Simulation summary

PBE0-D3(BJ) predicts that the gas-phase reaction Sc(Me-amd)3 → Sc(Me-amd)2 + Me-amd (Me-amd: N,N'-dimethylacetamidinato) has a shortest Sc-N bond length to the leaving ligand in the reactant of 2.183 Å, a longest Sc-N bond length to the leaving ligand in the reactant of 2.194 Å, a total Wiberg-Mayer bond order to the dissociating ligand of 0.85, a net charge on the dissociating ligand in the undissociated reactant from Bader analysis of -0.70 e and an electronic dissociation energy to unrelaxed fragments of 501 kJ/mol.